{"compound": "Rb2CdMnF6", "space_group": "Fm-3m", "method": "r2SCAN+U", "formation energy from the elements [eV/atom]": -2.88}
{"compound": "orthorhombic BaRh", "space_group": "Pnma, No. 62", "method": "DFT-r2SCAN", "formation energy from the elements [eV/atom]": -0.22}
{"compound": "tetragonal Hf2ZrInN", "space_group": "P4/mmm, No. 123", "method": "DFT-r2SCAN", "formation energy from the elements [eV/atom]": -0.88}
{"compound": "Sc4CoRh2Au", "space_group": "R-3m", "method": "DFT-r2SCAN", "formation energy from the elements [eV/atom]": -0.78}